DFT results

interstitial hydrogen near the interfaces of Si3N4 with the two polar faces of Al0.25Ga0.75N, N-face (000-1) Al0.25Ga0.75N/Si3N4 interface 2, 5.8 Å on the Al0.25Ga0.75N side, bonded to 1 N in charge state +1, to 3 Al in charge state -1
functional: HISS
remark: one site in one model; one charge is only metastable; the H stays a proton, with its electrons on the stack's own atoms; the same calculation in HSE06 missed its lab check
defect transition level (+1/0) above EV of Al0.25Ga0.75N: 5.21 eV

V_O defect in the interface region of Al2O3 on Al0.25Ga0.75N(0001), interface 1 between Al0.25Ga0.75N (Ga face, (0001)) and amorphous Al2O3, 4.8 Å into the Al2O3, 3 Al nearest neighbours
functional: r²SCAN
remark: one site in one model; a nearby site is lower; a lower state of another sort isn't counted; not converged with the cell's size; a lower structure may be missing; the same calculation in HSE06 missed its lab check
defect transition level (+2/+1) above EV of Al0.25Ga0.75N: 1.28 eV